DFT results

According to DFT (PBEsol), CdZn3S4 (Pm) (-2.4% biaxial strain in the (100) plane) has a longest distance from Zn to its first shell of neighbours of 2.332 Å and a strain normal to the (100) plane of 1.724 %.
At the DFT (PBEsol) level, 3C-SiC (F-43m) (+1% biaxial strain in the (111) plane) shows a static dielectric constant of 10.5. Measurements on unstrained SiC (3C, F-43m) find a static permittivity of 10.
At the PET-OMat-S (machine-learned potential) level, FeMnB (Ima2) shows a formation energy of -0.34 eV/atom.
According to PET-MAD-S 1.6 (machine-learned potential), In2GaAlSb4 (P3m1) (-2.4% biaxial strain in the (0001) plane) has a lowest optical phonon at the zone centre (negative if imaginary) of 27.94 cm⁻¹.